First-principles data

Task: estimate the r2SCAN+rVV10 result for the reaction O-H* + AlMe2(OiPr) → O-AlMe(OiPr)* + CH4 (first ligand exchange) on Si(100)-(2×1):OH,H (1 OH + 1 H per dimer, all OH on one side of the row) (1.18 nm² cell).
Answer: zero-point correction to the activation barrier (from the adsorbed state) -0.10 eV, zero-point correction to the transition-state energy (relative to the separated reactants) -0.03 eV, zero-point correction to the adsorption energy before reaction 0.07 eV and zero-point correction to the reaction energy (from the separated reactants to the separated products) 0.05 eV

Q: What does PBEsol ΔSCF on r2SCAN+rVV10 geometries give for a surface Hf atom (bonded to 5 O and N, and to C of the adsorbate; 1.3 Å below the adsorbate-free surface's top heavy atom) beside intact adsorbed CO on aminated (001) surface of monoclinic HfO2 with 3.8 bridging NH2 and 3.8 bridging OH groups per nm² (coverage 0.95 per nm²) (remark: its lab check passed, but had no case like this; the surface is metastable, as it has a lower form; its calibration, in a metal, may not carry over; less sure for a transition metal in a compound)?
A: The core-level Hf 4f7/2 binding energy (from the vacuum level of the adsorbate-free surface, calibrated to one measured line) is 20.25 eV.

Q: What does ωB97M-V/SMD//B3LYP-D4 give for Zr-O bond breaking by HCl(aq) in ZrO2 modeled as a Zr(OH)F2-OZr(OH)3 cluster (3 further explicit waters, etchant at 1 mol/L, its parts already together, an alternative to the lowest path found, a path on which the metal first binds the new group) (remark: this method missed its lab check; the metal has fewer neighbors than in many solids, so may react far more easily than its film; the metal may hold too few waters; ωB97M-V's barriers on metals are below measured ones; forms with a further bridge, which can be much lower, were left out)?
A: The Gibbs energy barrier at 25 °C (largest rise from the reactants or any minimum reached first) is 69.6 kJ/mol.

Q: What does HSE06 on r2SCAN+rVV10 geometries give for HfS2 (P-3m1) with Nb replacing 11.1% of the Hf atoms, i.e. 1.7×10²¹ Nb atoms per cm³ (bulk layered crystal, periodic array of neutral dopants, at the undoped r2SCAN+rVV10 lattice, no spin-orbit coupling) (remark: not checked against measurements; its carriers are neither clearly free nor bound)?
A: The calculated mean energy of the third-lowest majority-spin Nb d level in the gap (above the valence band edge) is 1.81 eV, the calculated bottom of the third-lowest majority-spin Nb d level in the gap (above the valence band edge) is 1.62 eV, the calculated top of the third-lowest majority-spin Nb d level in the gap (above the valence band edge) is 1.87 eV, the filling of the third-lowest majority-spin Nb d level in the gap is 0.0 % and the share on Nb of the third-lowest majority-spin Nb d level in the gap is 53 %.

Q: What does transition-state theory on RPBE//r2SCAN+rVV10 give for the etch step *Re + *O → ReO(g) (the Re is an adatom, and takes O from the terrace) on Re(0001) with a terrace O coverage of 1.0 nm⁻² (1.05 nm² cell) (remark: not checked against measurements; the products lie above the transition state)?
A: The log10 of the rate constant of crossing the barrier in s⁻¹ (25 °C) is -10.5, the log10 of the rate constant of crossing the barrier in s⁻¹ (250 °C) is -0.1 and the log10 of the rate constant of crossing the barrier in s⁻¹ (600 °C) is 5.4.

Q: What does rev-vdW-DF2 give for SiH2I on the N(CH3)2-modified Mo3Si(110) slab (silicon termination, initial N(CH3)2 surface density 3.7 per nm²) (1.35 nm² cell) (remark: this method missed its lab check on clean surfaces; an adsorbed state may be short-lived; the search may have missed a lower arrangement of the layer)?
A: The change in adsorption energy from the clean surface (positive if weaker) is 0.20 eV.

Q: What does r2SCAN give for He at a vacancy trap site in Pd (space group Fm-3m, No. 225) (He next to 12 Pd, including the vacancy's formation, He taken from He gas) (remark: not checked against measurements; run without spin, though r2SCAN would give the crystal moments)?
A: The solution energy (without zero-point energy) is 2.27 eV and the solution energy (with zero-point energy) is 2.34 eV.

Q: What does r2SCAN+rVV10 with HSE06 band edges give for Br_S in ordered GeSe0.25S0.75 (space group P-1, No. 2) (an ordered alloy, on the 2i site with 3 Ge neighbours at a mean 2.44 Å) (remark: this method missed its lab check)?
A: The highest stable charge is 1 e and the lowest stable charge is -1 e.

Q: What does LAK on r2SCAN geometries give for an H atom (of a hydroxyl; nearest O at 0.996 and 1.60 Å; its O has Ga at 1.87 Å (which has 4 O), In at 2.16 Å (5 O)) at interstitial H (charge +1; as a hydroxyl; nearest metals Ga at 2.3 Å, Ga at 2.5 Å, In at 2.7 Å, In at 2.8 Å and Ga at 3.3 Å) in amorphous ternary oxide containing indium and gallium in a mole ratio of 1 to 1 (remark: such values missed their lab check, which had only other elements; a learned potential made the glass; includes a lasting rearrangement of the glass)?
A: The quadrupole coupling C_Q of ²H is 0.197 MHz and the field-gradient asymmetry η is 0.10.

Task: estimate the HSE06-D3//r2SCAN+rVV10 result for CO on the 2×1 Ge(100) surface, each dimer half SH- and half H-terminated, with the SH ends all on one side of the row (coverage 0.78 per nm², intact) (remark: not checked against measurements).
Answer: adsorption energy (negative if bound) -0.17 eV

Task: estimate the PBEsol on HSE06 geometries result for Ru_Ga in GaN (charge 0, spin 1/2, about Cs symmetry, nucleus: Ga with 4 N at 1.94 to 1.95 Å, 3.17 Å from the atom with the most spin, mean of 2 alike).
Answer: quadrupole coupling eQVzz/h of ⁶⁹Ga -3.77 MHz and net spin on the atom (in its Voronoi cell) 0.002 electrons

Q: What does r2SCAN ΔSCF on r2SCAN+rVV10 geometries give for a C atom (in C2H6N; bonded to 3 H and N; C-N 1.43 Å) of the adsorbed product of the step Hf(NMe2)3* → Hf(NMe2)2* + NMe2* (earlier: Hf(NMe2)4 dissociates at its bond to NMe2) on clean monoclinic ZrO2(-111) slab (coverage 0.75 per nm²) (remark: its lab check passed, but had no case like this; the product may have lower forms)?
A: The core-level C 1s binding energy (from the vacuum level of the adsorbate-free surface, calibrated to one measured line) is 291.09 eV.

Task: estimate the HSE06 result for Fe_i in cristobalite-like GeSe2 (space group I-42d, No. 122) (remark: a lower state may be missing; this method missed its lab check on levels).
Answer: zero phonon line (electron capture at charge +2) 1.39 eV, relaxation energy (electron capture at charge +2) 0.17 eV, mean phonon energy (electron capture at charge +2) 24 meV, lower bound on the Huang Rhys factor (electron capture at charge +2) 7.0, classical barrier to nonradiative capture (electron capture at charge +2) 2.23 eV and emission peak if radiative (electron capture at charge +2) 1.22 eV

Task: estimate the rev-vdW-DF2 result for the reaction HfH(NH2)CpCl2* → HfH(NH2)CpCl* + Cl* on Hf/N-terminated HfN(100).
Answer: Hf-Cl distance in the transition state (breaking bond) 3.30 Å, magnitude of the transition state's imaginary frequency (rigid slab) 65 cm-1, net Bader charge on the adsorbate in the transition state -1.11 e and zero-point correction to the forward barrier -0.01 eV

Q: What does DD-r2SCAN give for the Si_Y–Ge_Y pair in cubic Y2O3 (space group Ia-3, No. 206) (in its lowest form at each charge) (remark: not checked against measurements)?
A: The lowest principal value of the elastic dipole (positive if it expands the crystal) (charge +2, Fermi level at the valence band top) is -30.1 eV, the middle principal value of the elastic dipole (positive if it expands the crystal) (charge +2, Fermi level at the valence band top) is -24.3 eV and the highest principal value of the elastic dipole (positive if it expands the crystal) (charge +2, Fermi level at the valence band top) is -14.8 eV.

Task: estimate the HSE06 result for an O vacancy with 2 N in place of 2 O beside it near the interface of amorphous Al2O3 on bixbyite In2O3(001) (0.0 Å into the bixbyite In2O3 from interface 1) (remark: one site in one model; a metastable level; involves a charge at which two N have bonded as N2 or its anion; includes a wider rearrangement of the stack; this method missed its lab check).
Answer: transition level above valence band of bixbyite In2O3 (+6/+5) 1.54 eV and transition level above valence band of bixbyite In2O3 (+5/+4) 0.82 eV